BaPd5 in P6/mmm / PET-OMAD-S (machine-learned potential) / bulk modulus B_0: 115 GPa
Mg3Sc2Ru in P4/mmm / MACE-MPA-0 (machine-learned potential) / bulk modulus B_0: 51 GPa